hydroxylated α-Al2O3(0001), with 15.3 bridging OH per nm², reaction OH* + EtSH → SEt* + H2O (surface group's replacement), 1.37 nm² cell; rev-vdW-DF2//r2SCAN+rVV10 (remark: not checked against measurements; a lower path may exist; the product isn't quite the equation's); activation barrier (from the adsorbed state): 2.60 eV; transition-state energy (relative to the separated reactants): 2.12 eV; reverse barrier (from the adsorbed products): 0.76 eV; overall barrier (largest rise from any state to a later one, desorption included): 2.70 eV
polar orthorhombic Hf0.5Zr0.5O2 (space group 29) with a cation-site Ce fraction of 6.25%, (001) growth plane, +1% biaxial strain, disorder represented by a single quasi-random Hf15Zr15Ce2O64 supercell; r2SCAN+rVV10 (remark: not checked against measurements); lattice constant a: 5.323 Å; lattice constant b: 5.117 Å; lattice constant c: 5.060 Å
isolated Xe⁰–Pt⁰ atom pair, zero of energy at infinitely separated atoms, lowest electronic state obtained; scalar-relativistic r2SCAN (remark: not checked against measurements; lacks spin-orbit coupling, which matters here); interaction energy (1.2 Å apart): 139.1 eV; interaction energy (1.3 Å apart): 88.85 eV; interaction energy (1.4 Å apart): 56.80 eV; interaction energy (1.5 Å apart): 36.11 eV; interaction energy (1.6 Å apart): 22.63 eV; interaction energy (1.8 Å apart): 8.097 eV
gas-phase reaction Mo(cyclo[CH2CHCHCHCHCHCH])(CO)2 + cyclo[NHSiH2NHSiH2] → MoH(cyclo[CH2CHCHCHCHCHCH])(cyclo[NSiH2NHSiH2])(CO)2, second reactant: a molecular model of a silazane ring of two Si; surface modeled: silicon nitride; PW6B95-D3(BJ)//ωB97X-D3(BJ) (remark: not checked against measurements; a structure keeps a stray imaginary mode); reaction enthalpy at 298 K: -47.2 kJ/mol
MoOCl4(ads) on Si-precovered Mo(110) with an Si areal density of 10.7 × 10^14 cm⁻², 1.12 nm² of surface per periodic cell; rev-vdW-DF2 (remark: this method missed its lab check on clean surfaces; the surface itself rearranges; an adsorbed state may be short-lived; it may split as it lands; a ligand has nearly left the adsorbed molecule); adsorption energy (negative if bound): -2.56 eV; change in adsorption energy from the clean surface (positive if weaker): 3.52 eV
InP, Va_In–H_i center, charge -2, C3v symmetry, local vibrational mode: the 2nd highest of 3, a bend or wag of H across its bond to P, 2-fold degenerate; HSE06 at r2SCAN's lattice; harmonic wavenumber (64-site cell, one k-point): 625 cm-1
gaseous GeO2, name: germanium dioxide; ωB97M-V//ωB97X-D3(BJ); O 2p share of the extra electron's orbital in the relaxed anion: 50 %; Ge 4s share of the extra electron's orbital in the relaxed anion: 26 %; Ge 4p share of the extra electron's orbital in the relaxed anion: 15 %; share of the extra electron's orbital in the relaxed anion that lies outside the free atoms' occupied shells: 9 %; root-mean-square radius of the extra electron's orbital in the relaxed anion: 1.8 Å
SiHN(CH3)2* on tetragonal MoSi2(110) (Mo/Si termination); RPBE//rev-vdW-DF2 (remark: the same calculation in rev-vdW-DF2 missed its lab check); formation energy (against CH4(g), NH3(g), SiH4(g) and H2(g)): 1.76 eV